First-principles data

an O vacancy with added NH near the interface of amorphous Al2O3 on amorphous InGaZnO4, 2.0 Å into the amorphous Al2O3 from interface 1 | HSE06 (remark: one site in one model) | net spin moment (charge state +2) 0.00 μB
free-standing h-BN monolayer with an Ru adatom | HSE06 (remark: the spin is unsure; such sites, shapes and spins missed their lab check) | net spin moment (charge -1) 3 μB
Rh_W defect in a free-standing 2H-WSe2 monolayer | HSE06 (remark: such sites, shapes and spins missed their lab check) | net spin moment (charge 0) 1 μB | distance from the Rh atom to its nearest neighbour, Se (charge 0) 2.38 Å | Bader charge of the Rh atom (charge 0) 0.07 e | net spin moment (charge -1) 0.0 μB | distance from the Rh atom to its nearest neighbour, Se (charge -1) 2.40 Å | Bader charge of the Rh atom (charge -1) 0.07 e
V_O with 2 added Cl near the a-SiO2/a-InGaZnO4 interface, 0.8 angstroms inside the InGaZnO4 (amorphous) from interface 1 | HSE06 (remark: one site in one model) | net spin moment (charge state 0) 0.00 μB
O vacancy near the (1-100)-oriented 4H-SiC/SiO2 interface, site in the amorphous SiO2 film, 3.2 Å off interface 2, CN = 2 (Si) | HSE06 (remark: one site in one model) | net spin moment (charge state +2) 0.00 μB | shortest distance across the vacancy, Si-Si (charge state +2) 4.57 Å
Si_In with added H near the a-HfO2/a-In2O3 interface, 3.1 angstroms inside the In2O3 (amorphous) from interface 1 | HSE06 (remark: one site in one model) | net spin moment (charge state +4) 0.00 μB
O vacancy with added 2 F near the interface of SiO2 on Si(001) (model 2), 0.2 angstroms inside the SiO2 (amorphous) from interface 1 | HSE06 (remark: one site in one model) | net spin moment (charge state 0) 0.00 μB
V_O with 2 added H near the a-HfO2/a-In3GaZn2O8 interface, 0.0 angstroms inside the HfO2 (amorphous) from interface 2 | HSE06 (remark: one site in one model) | net spin moment (charge state +2) 0.00 μB
P on Te's site in free-standing monolayer 2H-MoTe2 | HSE06 (remark: such sites, shapes and spins missed their lab check) | net spin moment (charge +1) 0.0 μB | distance from the P atom to its nearest neighbour, Mo (charge +1) 2.34 Å | Bader charge of the P atom (charge +1) -0.48 e | net spin moment (charge 0) 1 μB | distance from the P atom to its nearest neighbour, Mo (charge 0) 2.37 Å | Bader charge of the P atom (charge 0) -0.55 e
V_O–H complex near the a-Al2O3/a-InGa3Zn2O8 interface, 1.2 angstroms inside the Al2O3 (amorphous) from interface 1 | HSE06 (remark: one site in one model; the passivant doesn't stay bonded at the defect; its depth differs with its charge) | net spin moment (charge state +3) 0.00 μB | length of the H atom's shortest bond, to O (charge state +3) 0.978 Å | intrinsic atomic orbital (IAO) charge of the H atom (charge state +3) 0.39 e
H interstitial near the Si4O5N2–Si(001) interface, 1.3 Å from interface 1 into the Si, q = +1: bonded to 1 Si, q = -1: bonded to 1 Si | HSE06 (remark: one site in one model) | net spin moment (charge state 0) 1 μB | length of the H atom's shortest bond, to Si (charge state 0) 1.497 Å | intrinsic atomic orbital (IAO) charge of the H atom (charge state 0) -0.15 e | largest Hirshfeld spin of one atom, on Si (charge state 0) 0.41 μB